compound	system	method	remark	result
Si3Ge:Te (P-4m2, [Te] = 7.5×10²⁰ cm⁻³, 2.08% of Si sites)	ordered alloy, periodic array of neutral dopants, site beside 2 Si and 2 Ge, at the undoped r2SCAN lattice, site symmetry mm2, no spin-orbit coupling	HSE06 on r2SCAN geometries	not checked against measurements	theoretical band gap of the undoped host 0.908 eV
gas-phase dissociative ionization e⁻ + SiH2Et2 → SiH2Et⁺ + C2H5 + 2 e⁻	-	r2SCAN-D4//ωB97X-D3(BJ)	not checked against measurements	thermochemical threshold energy at 0 K 10.46 eV